Computed values

r2SCAN+rVV10 gives Ni3Si in No. 221 a median-to-maximum ratio of the plasma frequencies along the three principal axes of 1, a solar absorptance of a flat surface of 34 %, a light transmittance τv of a layer of thickness 10 nm under daylight illumination of 16 %, a plasmonic figure of merit −ε′/ε″ at 633 nm of 0.43, an optical reflectance for 633 nm light of 69 % and a polarised reflectance contrast ΔR at 633 nm of 0 points.
isotropic Eliashberg theory in r2SCAN predicts that In in Fm-3m (spin-orbit: if heavy) has a r2SCAN superconducting transition temperature from isotropic Eliashberg theory including any spin-orbit correction of 5.7 K.
first-order quasi-harmonic phonons in HSE06 (with r2SCAN's k-mesh correction) gives alpha-PbO2-type MgF2 a fraction of the positive expansion contribution compensated by NTE modes (mode Grüneisen parameter γi < 0) at 300 K, calculated with HSE06 of 0.00 %.
PBEsol with the coupling to phonons gives Y3AsSe2 in No. 71 a Sommerfeld constant γ of 7.79 mJ/(mol K²).
r2SCAN+rVV10 predicts that Ba4SiP4 in No. 218 has a lattice contribution to the thermal conductivity along a at 300 K (Boltzmann transport, r2SCAN functional) of 2.42 W m-1 K-1, a lattice thermal conductivity along the b axis at 300 K (BTE, r2SCAN) of 2.42 W m-1 K-1, a lattice contribution to the c-axis thermal conductivity at 300 K from Boltzmann transport theory at the r2SCAN level of 2.42 W m-1 K-1, a r2SCAN BTE mean free path Λ50 at 50% thermal conductivity accumulation at 300 K of 97.8 nm, a direction-averaged phonon thermal conductivity of the isotopically pure crystal at 300 K from the Boltzmann transport equation with r2SCAN of 2.42 W m-1 K-1 and a four-phonon scattering rate of heat-carrying phonons normalized to their total rate at 300 K (Boltzmann equation, r2SCAN functional) of 4.6 %.
r²SCAN predicts that La3TbO6 in No. 148 has a shear modulus of elasticity of 46 GPa and a Young's modulus (Y) of 123 GPa.
PBEsol, for the best-conducting or the mean polarisation gives Sc2HfN3 in No. 71 (wavelength: 633, thickness: 10) a lowest plasmon energy for the electric field along the most conductive direction or averaged over directions of 1.96 eV.
isotropic Eliashberg theory in r2SCAN gives LaNiSi2 in No. 63 a superconducting Tc within the isotropic approximation to Eliashberg theory of 0.5 K.